Task: estimate the r2SCAN result for AuSi2As4 (I-42m).
Answer: plasma frequency 3.37 eV, rms Fermi velocity 4.60 ×10⁵ m/s, resistivity times mean free path 23.1 ×10⁻¹⁶ Ω m², lowest plasma frequency 2.12 eV, highest plasma frequency 3.84 eV and resistivity times mean free path along best axis 18.7 ×10⁻¹⁶ Ω m²

Q: What does r2SCAN give for KAuF4 (potassium tetrafluoroaurate) (I4/mcm)?
A: The gap slope with pressure is -18.4 meV/GPa, the calculated gap slope with log volume is 0.50 eV, the calculated least direct gap slope with log volume is 0.46 eV and the hydrostatic bulk modulus is 27.2 GPa.